DFT results

r2SCAN+rVV10 run on bare Ru(0001) surface, methoxo(methyl)bis(methylcyclopentadienyl)hafnium adsorbed on a full inhibitor layer of (dimethylamino)trimethylsilane (bound by SiMe3(NMe2) → SiC5H14N* + ½ H2; 1.9 per nm²), 1.57 nm² cell finished: minimum distance between hydrogen atoms of the molecule and hydrogen atoms of the inhibitors = 1.99 Å, height of the precursor Hf atom above the topmost heavy atom of the undisturbed layer = 2.7 Å, Q_Bader(adsorbate) = -0.01 e
r2SCAN+rVV10 run on bare W(110) surface, bis(ethylcyclopentadienyl)ruthenium adsorbed on a full inhibitor layer of butylphosphonic acid (bound by BuPO3H2 → PC4H10O3* + ½ H2; 5.4 per nm²), less one molecule per cell,, 1.48 nm² cell (remark: the reference layer relaxed to a lower form) finished: minimum distance between hydrogen atoms of the molecule and hydrogen atoms of the inhibitors = 2.21 Å, height of the precursor Ru atom above the topmost heavy atom of the undisturbed layer = 2.8 Å, Q_Bader(adsorbate) = 0.01 e